amorphous SiO2 film surface with an areal OH density of 4.1/nm², HfCl4 adsorbed on a full inhibitor layer of benzotriazole (bound by benzotriazole + OH* → C6H4N3* + H2O; 2.1 per nm²), less one molecule per cell,, lateral cell area 1.45 nm², under 10 Pa of gas by transition-state theory on optB88-vdW//r2SCAN+rVV10 (remark: not checked against measurements; one patch of a glass that a learned potential made; the reference layer relaxed to a lower form; the slab has a lower form; with estimated vibrations) -> lg θeq for molecular adsorption at 250 °C, with no reactions considered -0.2
clean Ru(0001), acetic acid adsorbed, lateral cell area 1.01 nm², under 10 Pa of gas by transition-state theory on r2SCAN+rVV10 -> lg θeq for molecular adsorption at 250 °C, with no reactions considered -2.1
clean W(110), HfCl4 adsorbed on a full inhibitor layer of trichloro(propyl)silane (bound by Si(nPr)Cl3 → SiC3H7* + 3 Cl*; 1.3 per nm²), less one molecule per cell,, lateral cell area 1.48 nm², under 10 Pa of gas by transition-state theory on optB88-vdW//r2SCAN+rVV10 (remark: not checked against measurements; with estimated vibrations) -> lg θeq for molecular adsorption at 250 °C, with no reactions considered 0.0
amorphous Si3N4 film surface with NH2 and NH site densities of 4.3 and 4.3 nm⁻², respectively, methoxo(methyl)bis(methylcyclopentadienyl)hafnium adsorbed on a full inhibitor layer of acetic acid (bound by AcOH + NH2* → C2H3O2* + NH3; 4.3 per nm²), less one molecule per cell,, lateral cell area 1.16 nm², under 10 Pa of gas by transition-state theory on optB88-vdW//r2SCAN+rVV10 (remark: not checked against measurements; one patch of a glass that a learned potential made; the slab has a lower form; with estimated vibrations) -> lg θeq for molecular adsorption at 250 °C, with no reactions considered -2.9
amorphous HfO2 film surface with an areal OH density of 6.7/nm², tetrakis(tert-butoxo)hafnium adsorbed on a full inhibitor layer of ethanol (bound by EtOH + OH* → C2H5O* + H2O; 5.9 per nm²), lateral cell area 1.19 nm², under 10 Pa of gas by transition-state theory on r2SCAN+rVV10 (remark: not checked against measurements; crowded by its periodic images; one patch of a glass that a learned potential made; with estimated vibrations) -> lg θeq for molecular adsorption at 250 °C, with no reactions considered -8.4
amorphous Al2O3 film surface with an areal OH density of 7.2/nm², bis(tert-butylimido)bis(dimethylamido)molybdenum adsorbed on a full inhibitor layer of bis(dimethylamino)dimethylsilane (bound by SiMe2(NMe2)2 + H* → SiC4H12N* + C2H7N; 1.8 per nm²), lateral cell area 1.11 nm², under 10 Pa of gas by transition-state theory on HSE06-D3(BJ)//r2SCAN+rVV10 (remark: not checked against measurements; crowded by its periodic images; one patch of a glass that a learned potential made; the slab has a lower form; with estimated vibrations) -> lg θeq for molecular adsorption at 250 °C, with no reactions considered -9.4